Computed values

Calculations on BiS in P-3m1 with MS2 (remark: doubtful) yield a DOS within ~0.4 eV of E_F of 0.141 states/eV per atom.
Calculations on Na2MnSnO4 in P2/m (no spin) with DFT-PBEsol yield a DOS within ~0.4 eV of E_F of 0.697 states/eV per atom and an E − E_FM (FM-initialized reference) of 1346 meV per Mn atom.